Calculated properties

[r2SCAN on HSE06 geometries] monoclinic HfO2 (space group P21/c), In on Hf's site next to interstitial Cu, charge -1, spin 1/2, about C1 symmetry, nucleus: Hf with 7 O at 2.08 to 2.30 Å and 1 Cu at 2.58 Å, 2.58 Å from the atom with the most spin (remark: hardly checked against measurements for such a metal; this charge is never the stable one; the orbital term is left out, and may be large; the isotropic part lacks core polarization): isotropic hyperfine coupling constant of ¹⁷⁷Hf = 32.2 MHz, ¹⁷⁷Hf anisotropic hyperfine parameter b (A∥ = a + 2b) = 7.97 MHz